Computed values

hexagonal La1 Zn4 Zr1 (P6/mmm)
functional: r2SCAN
g(E$_{F}$): 0.57 per eV per atom

tetragonal C1 La1 N1 Ni1 (P4/nmm)
functional: r2SCAN
g(E$_{F}$): 0.33 per eV per atom